rev-vdW-DF2 gives an ordered monolayer of the amine C4H11N (R-NH2 → RNH2*, R = butyl) on adsorbate-free monoclinic ZrO2(001) surface (remark: this kind of calculation missed its lab check; at one density or more, includes a rearrangement of the surface) a grafting density σ with the lower energy per molecule (tested at 2.48 and 3.73) of 2.48 molecules/nm².
BEEF-vdW on rev-vdW-DF2 geometries gives an ordered monolayer of the thiol C6H6S (R-SH → RS* + ½ H2, R = phenyl) on bare Ru(0001) substrate (remark: this kind of calculation missed its lab check; at one density or more, a ring has leant over, and binds through its carbons) an optimal packing density among 3.17, 3.97 and 4.54 (lowest energy per molecule) of 4.54 molecules/nm².
r2SCAN+rVV10 on rev-vdW-DF2 geometries gives an ordered monolayer of the phosphonic acid C18H39O3P (R-PO(OH)2 → RPO3H* + ½ H2, R = octadecyl) on bare Ir(111) substrate (remark: this kind of calculation missed its lab check; at one density or more, a proton has passed between the heads, so the equation gives their average form) an optimal packing density among 3.93, 4.49 and 5.24 (lowest energy per molecule) of 3.93 molecules/nm².
rev-vdW-DF2 gives an ordered monolayer of the carboxylic acid C7HF5O2 (R-COOH → RCOO* + ½ H2, R = pentafluorophenyl) on bare Ag(111) substrate (remark: this kind of calculation missed its lab check) an optimal packing density among 2.78, 3.47 and 3.97 (lowest energy per molecule) of 3.97 molecules/nm².